Simulation summary

1. bare α-Al₂O₃ (0001) substrate, surface Al atom (bonded to 3 O, and to N of the adsorbate; 0.4 Å above the adsorbate-free surface's top heavy atom; Al-O 1.73 to 1.75 Å, Al-adsorbate N 1.94 Å) beside intact adsorbed Ta(NMe2)5, coverage 0.73 per nm²: PBEsol ΔSCF on r2SCAN+rVV10 geometries (remark: its lab check passed, but had no case like this; partly dissociated, with a bond stretched by over 18%; at best metastable, as a reacted form is lower) Al 2p3/2 core-level shift with respect to the substrate line -0.93 eV